Computed values

According to PET-OMat-S+D3(BJ) (machine-learned potential), Ge3Si3N8 (space group P-6) (+1.5% biaxial strain in the (0001) plane, other dimensions held) has a strain energy per atom of 7.669 meV/atom and an average in-plane stress (tensile positive) of 7.040 GPa.
At the GFN1-xTB (tight binding) level, Co4GeSi3 (space group R3) (-2.25% biaxial strain in the (0001) plane, other dimensions held) shows a strain energy per atom of 16.98 meV/atom and an average in-plane stress (tensile positive) of -11.20 GPa.
At the SevenNet-0 (machine-learned potential) level, hexagonal ZnS (ε<sub>biax</sub> = -1% in the (0001) plane) shows a strain energy per atom of 1.770 meV/atom and an average in-plane stress (tensile positive) of -1.410 GPa.
According to MACE-MPA-0 (machine-learned potential), Mo2 N3 Nb1 (space group P-6, no. 174) (-0.75% uniaxial deformation along [0001]) has a strain energy per atom of 0.511 meV/atom and an applied uniaxial stress (σ > 0 for tension) of -1.911 GPa.
At the PBE+D3(BJ) level, ordered W<sub>0.75</sub>Mo<sub>0.25</sub>SeTe (space group Pmm2, no. 25) (+3% biaxial (010) strain at constant perpendicular cell length) (remark: doubtful) shows a strain energy per atom of 22.05 meV/atom.
At the CHGNet 0.3.0 (machine-learned potential) level, As2 Au1 K5 (space group P6<sub>3</sub>/mmc, no. 194) (ε<sub>biax</sub> = +0.8% in the (10-10) plane) shows a strain energy per atom of 0.296 meV/atom and an average in-plane stress (tensile positive) of 0.174 GPa.
At the PET-OMat-S (machine-learned potential) level, Ge1 Li4 O4 (space group P-1, no. 2) (ε<sub>biax</sub> = -1% in the (001) plane) shows a strain energy per atom of 0.932 meV/atom and an average in-plane stress (tensile positive) of -1.480 GPa.
At the PET-OMAD-S (machine-learned potential) level, InBi (space group P4/nmm) (+1.5% biaxial strain in the (001) plane) shows a strain energy per atom of 2.207 meV/atom and an average in-plane stress (tensile positive) of 0.833 GPa.
According to MACE-MPA-0 (machine-learned potential), SnSi4Ge5 (space group R3m) (-0.75% biaxial strain in the (0001) plane) has a strain energy per atom of 1.116 meV/atom and an average in-plane stress (tensile positive) of -1.041 GPa.
According to PBE+D3(BJ), γ-GaSe (space group R3m) (+1.5% biaxial strain in the (0001) plane) has a strain energy per atom of 3.334 meV/atom and an average in-plane stress (tensile positive) of 1.535 GPa.
According to SevenNet-l3i5 (machine-learned potential), Ba1 O3 Sr2 (space group P-3m1, no. 164) (-2% uniaxial deformation along [0001]) has a strain energy per atom of 2.757 meV/atom and an applied uniaxial stress (σ > 0 for tension) of -2.268 GPa.
According to PBE, Ta2TiC3 (space group P-3m1) (-2.25% biaxial strain in the (11-20) plane) has a strain energy per atom of 22.89 meV/atom and an average in-plane stress (tensile positive) of -15.50 GPa.
According to rigid-ion Morse (force field), perovskite MgGeO<sub>3</sub> (-3% uniaxial deformation along [001]) has a strain energy per atom of 8.611 meV/atom and an applied uniaxial stress (σ > 0 for tension) of -9.822 GPa.
At the Stillinger-Weber (force field) level, a 2D form of ordered MoS<sub>0.5</sub>Se<sub>1.5</sub> (uniaxially strained by +4% along a shortest lattice vector) shows a strain energy per atom of 14.33 meV/atom and a uniaxial membrane stress (negative in compression) of 3.638 N/m.
At the SevenNet-0 (machine-learned potential) level, ordered Sn<sub>0.5</sub>Si<sub>0.5</sub>O<sub>2</sub> (space group Cmmm, no. 65) (ε<sub>biax</sub> = +2% in the (001) plane) shows a strain energy per atom of 9.563 meV/atom and an average in-plane stress (tensile positive) of 7.259 GPa.
According to rSCAN, stannite Cu<sub>2</sub>HgSnSe<sub>4</sub> (space group I-42m, no. 121) (+4.5% uniaxial deformation along [001]) has a strain energy per atom of 5.689 meV/atom and an applied uniaxial stress (σ > 0 for tension) of 1.755 GPa.